First-principles data

Compound  Space group  System  Theory  Remark  Result
Al4GaInN6  Cm, no. 8  -  MACE-MPA-0 (machine-learned potential)  -  V/N 12 Å3/atom
Pt2Si3  P63/mmc, no. 194  neutral antisite Pt on the Si sublattice (6-fold site), 30-atom cell, Si-rich growth conditions  PBE  doubtful: it includes the strain energy of another functional's geometry  energy of formation 1.3 eV
TiVGe2Si2  C2  (100) surface, 6.3 Å film  LDA  doubtful: it includes the strain energy of another functional's geometry  surface energy σ 1.9 J/m2
ZnHgCdS3  P3m1, no. 156  Mn atom occupying a Zn lattice site, +2% biaxial strain in the (0001) plane (indexed on the ordered cell), 1 in 4  r²SCAN  doubtful: it includes the strain energy of another functional's geometry  energy of substitution -0.4 eV
monoclinic NbAlO4(001) surface  -  slab thickness = 12.3 Å  PBEsol  -  surface energy σ 0.8 J/m2
Pt6ZrCa  P4/mmm, no. 123  neutral Pt interstitial, 32-atom supercell, referenced to the pure elements  PET-OMat-S (machine-learned potential)  -  energy of formation 3.1 eV
CuAl  P-1, no. 2  Ge atom occupying an Al lattice site (next to 5 Al and 6 Cu), site fraction 1/15  PBEsol  -  lattice parameter along the a axis 4.061 Å; b-axis lattice constant 6.333 Å; lattice parameter c 6.314 Å; average distance from the dopant site to its 11 nearest neighbors 2.728 Å; volume change per atom 0.375 %
ordered Mg0.2Zn0.8S(11-20) surface  R3m, no. 160  slab thickness = 7.8 Å  PBE  -  surface energy σ 0.4 J/m2